First-principles data

Q: What does r²SCAN+D4 give for Ge2Sb4Se3 (R-3m)?
A: The bulk elastic modulus is 32 GPa.